GGA-PBEsol predicts that TaBe2 (Fd-3m) has a density of states N(E) averaged over approximately E_F ± 0.4 eV of 0.653 states/eV per atom.
r²SCAN gives TiVSi4 (P2/c) a density of states N(E) averaged over approximately E_F ± 0.4 eV of 0.361 states/eV per atom.
GGA-PBEsol predicts that a manganese-on-titanium substitution in MoTiTa2C2 (P3m1) (1 in 4) has a density of states N(E) averaged over approximately E_F ± 0.4 eV of 0.472 states/eV per atom, a spin polarization near E_F of 3.10 %, a net magnetic moment of the simulation cell (spin only) of 0.506 μB and a largest atomic spin magnetic moment of 0.928 μB.
r²SCAN+D4 predicts that β-AlLi (Fd-3m) (remark: doubtful) has a density of states N(E) averaged over approximately E_F ± 0.4 eV of 0.137 states/eV per atom.
AM05 predicts that TaHfSi4 (Pmma) has a density of states N(E) averaged over approximately E_F ± 0.4 eV of 0.381 states/eV per atom.
MS2 predicts that a chromium-on-niobium substitution in NbP (P-6m2) (under +1.5% of biaxial strain in the (0001) plane, 25% Cr) has a density of states N(E) averaged over approximately E_F ± 0.4 eV of 0.400 states/eV per atom.
GGA-PBE gives an indium-on-zinc substitution in Al4ZnPd (I222) (under -1.2% of biaxial strain in the (100) plane, 1 in 4) a density of states N(E) averaged over approximately E_F ± 0.4 eV of 0.341 states/eV per atom.
GGA-PBE predicts that an arsenic-on-selenium substitution in PdSe2 (Pa-3) (1 in 16) has a density of states N(E) averaged over approximately E_F ± 0.4 eV of 0.551 states/eV per atom.
GGA-PBEsol gives P substituting for C (next to 3 Ta and 3 Ti) in TiTaNbC3 (P3m1) (16.7% P) a density of states N(E) averaged over approximately E_F ± 0.4 eV of 0.375 states/eV per atom.
rev-vdW-DF2 gives an aluminum-on-hafnium substitution in HfTiSe4 (P-3m1) (1 in 4) a density of states N(E) averaged over approximately E_F ± 0.4 eV of 0.275 states/eV per atom.
GGA-PBEsol gives CsCl-type FeCo (remark: doubtful) a density of states N(E) averaged over approximately E_F ± 0.4 eV of 0.739 states/eV per atom and a spin polarization near E_F of -56.88 %.
PBE+D3(BJ) gives In3PSb2 (P3m1) (remark: doubtful) a density of states N(E) averaged over approximately E_F ± 0.4 eV of 0.065 states/eV per atom.
r²SCAN predicts that NiCu2Al3 (P2/m) has a density of states N(E) averaged over approximately E_F ± 0.4 eV of 0.200 states/eV per atom.
MS2 gives an antimony-on-tin substitution in SnFe2V (Fm-3m) (25% Sb) (remark: not the ground state) a density of states N(E) averaged over approximately E_F ± 0.4 eV of 0.648 states/eV per atom, a spin polarization near E_F of 69.16 %, a net magnetic moment of the simulation cell (spin only) of 4.988 μB and a largest atomic spin magnetic moment of 0.678 μB.
RPBE gives BaZrAl4Si4 (P2/m) (remark: doubtful: the k-mesh, or the interpolation on it, may be too coarse) a density of states N(E) averaged over approximately E_F ± 0.4 eV of 0.362 states/eV per atom.
GGA-PBE predicts that Hf5Sb4 (P63/mcm) has a density of states N(E) averaged over approximately E_F ± 0.4 eV of 0.579 states/eV per atom.